DFT results

calcium perrhenate in No. 164 by LDA+U (remark: doubtful: it relaxed to a cell whose proportions differ from the given one's by over 8%) → elastic stiffness coefficient c<sub>13</sub> 34.81 GPa, elastic stiffness coefficient c<sub>33</sub> 36.44 GPa, elastic stiffness coefficient c<sub>44</sub> 33.18 GPa, Poisson's ratio from the Hill-averaged bulk and shear moduli 0.293
TaIr in No. 123 by MS2 → D(E) averaged from about 0.2 eV below to about 0.2 eV above E<sub>F</sub> 0.715 states/eV per atom, ⟨v<sub>F</sub>⟩ 6.529 10⁵ m/s